DFT results

Within DFT-r2SCAN, intermetallic ScTaAl₂ (P4/mmm, tetragonal) is found to have a real dielectric function ε_1(633 nm) of 1.5 and an imaginary permittivity ε″ at 633 nm of 21.
Within DFT-r2SCAN, intermetallic MgHf₃Pd₁₂ (P4/mmm, tetragonal) is found to have a real dielectric function ε_1(633 nm) of 27 and an imaginary permittivity ε″ at 633 nm of 30.
Within DFT-r2SCAN, ScCu5Al2 (P4/mmm) is found to have a real dielectric function ε_1(633 nm) of -5.9 and an imaginary permittivity ε″ at 633 nm of 12.
Within DFT-r2SCAN, intermetallic NbRhIrIn (I4̄m2, tetragonal) is found to have a real dielectric function ε_1(633 nm) of 17 and an imaginary permittivity ε″ at 633 nm of 24.
Ag2Zn4Al (R-3m) was studied in DFT-r2SCAN, where its real dielectric function ε_1(633 nm) equals -32 and its imaginary permittivity ε″ at 633 nm equals 17.
AuBaBiPtSb (P2₁/m, monoclinic) was studied in r2SCAN+rVV10, where its real dielectric function ε_1(633 nm) equals -2.1 and its imaginary permittivity ε″ at 633 nm equals 12.
intermetallic La₂Ni₃Rh (R3̄m, rhombohedral) was studied in DFT-r2SCAN, where its real dielectric function ε_1(633 nm) equals 1.6 and its imaginary permittivity ε″ at 633 nm equals 20.
UCu₂P₂ (uranium copper phosphide) (P3̄m1, trigonal) was studied in DFT-r2SCAN, where its real dielectric function ε_1(633 nm) equals 9.2 and its imaginary permittivity ε″ at 633 nm equals 17.
Within DFT-r2SCAN, intermetallic LaCoRuGa₂ (I4̄m2, tetragonal) is found to have a real dielectric function ε_1(633 nm) of -2.5 and an imaginary permittivity ε″ at 633 nm of 17.
Within DFT-r2SCAN, Ba8Pd3Au2 (Cmmm) is found to have a real dielectric function ε_1(633 nm) of -1.8 and an imaginary permittivity ε″ at 633 nm of 7.2.
intermetallic MgHfIrZn (F4̄3m, cubic) was studied in DFT-r2SCAN, where its real dielectric function ε_1(633 nm) equals 0.37 and its imaginary permittivity ε″ at 633 nm equals 9.7.
intermetallic Ti₂Ta₂Nb₅ (P1̄, triclinic) was studied in DFT-r2SCAN, where its real dielectric function ε_1(633 nm) equals -5.2 and its imaginary permittivity ε″ at 633 nm equals 13.
TaPd3Pt4 (I4/mmm) was studied in DFT-r2SCAN, where its real dielectric function ε_1(633 nm) equals -7.9 and its imaginary permittivity ε″ at 633 nm equals 24.
intermetallic NiRh₂Pd (P4/mmm, tetragonal) was studied in DFT-r2SCAN, where its real dielectric function ε_1(633 nm) equals -21 and its imaginary permittivity ε″ at 633 nm equals 26.
Within DFT-r2SCAN, Au₅BiSi₂Sr (P4/mmm, tetragonal) is found to have a real dielectric function ε_1(633 nm) of 0.97 and an imaginary permittivity ε″ at 633 nm of 30.
Within r2SCAN+rVV10, intermetallic HfBi₂ (I4/mcm, tetragonal) is found to have a real dielectric function ε_1(633 nm) of 14 and an imaginary permittivity ε″ at 633 nm of 29.
Within DFT-r2SCAN, LaNiZnN (P4/nmm) is found to have a real dielectric function ε_1(633 nm) of -1.3 and an imaginary permittivity ε″ at 633 nm of 19.
Within DFT-r2SCAN, Lu₅Ga₃O (lutetium gallium oxide) (I4/mcm, tetragonal) is found to have a real dielectric function ε_1(633 nm) of -6.7 and an imaginary permittivity ε″ at 633 nm of 18.
Within r2SCAN+rVV10, La₈SSn₃Te₄ (R3̄m, rhombohedral) is found to have a real dielectric function ε_1(633 nm) of 5.7 and an imaginary permittivity ε″ at 633 nm of 9.2.
intermetallic SrAu₂Zn₂In (P3̄m1, trigonal) was studied in DFT-r2SCAN, where its real dielectric function ε_1(633 nm) equals -5.5 and its imaginary permittivity ε″ at 633 nm equals 19.
Within DFT-r2SCAN, TbOsB2 (Pnma) is found to have a real dielectric function ε_1(633 nm) of 9.1 and an imaginary permittivity ε″ at 633 nm of 19.
Y4ZnTe3 (Cmmm) was studied in r2SCAN+rVV10, where its real dielectric function ε_1(633 nm) equals 1.1 and its imaginary permittivity ε″ at 633 nm equals 7.4.
intermetallic Sc₅ZrZn₄ (P4/mmm, tetragonal) was studied in DFT-r2SCAN, where its real dielectric function ε_1(633 nm) equals 0.36 and its imaginary permittivity ε″ at 633 nm equals 17.
C40 niobium disilicide was studied in DFT-r2SCAN, where its real dielectric function ε_1(633 nm) equals 21 and its imaginary permittivity ε″ at 633 nm equals 17.
Within DFT-r2SCAN, SrPd2GaSn (P4/nmm) is found to have a real dielectric function ε_1(633 nm) of -11 and an imaginary permittivity ε″ at 633 nm of 11.
intermetallic Sc₂AgGa (Fm3̄m, cubic) was studied in DFT-r2SCAN, where its real dielectric function ε_1(633 nm) equals 2.7 and its imaginary permittivity ε″ at 633 nm equals 16.
Within DFT-r2SCAN, YGa₂Ge (yttrium gallium germanide) (P4/mmm, tetragonal) is found to have a real dielectric function ε_1(633 nm) of -13 and an imaginary permittivity ε″ at 633 nm of 24.
Within DFT-r2SCAN, Ta4RhSi (P4/mcc) is found to have a real dielectric function ε_1(633 nm) of 3.5 and an imaginary permittivity ε″ at 633 nm of 24.
Within DFT-r2SCAN, intermetallic CaNi₂In₅ (Immm, orthorhombic) is found to have a real dielectric function ε_1(633 nm) of -5.3 and an imaginary permittivity ε″ at 633 nm of 19.
Ba₂Pd₄PtSb₃ (barium palladium platinum antimonide) (P4̄m2, tetragonal) was studied in DFT-r2SCAN, where its real dielectric function ε_1(633 nm) equals -1.3 and its imaginary permittivity ε″ at 633 nm equals 12.
Within DFT-r2SCAN, Mg2Pd3Zn4 (C2/m) is found to have a real dielectric function ε_1(633 nm) of -10 and an imaginary permittivity ε″ at 633 nm of 12.
intermetallic Zr₅CoRu₄ (P4/mmm, tetragonal) was studied in DFT-r2SCAN, where its real dielectric function ε_1(633 nm) equals 5.7 and its imaginary permittivity ε″ at 633 nm equals 23.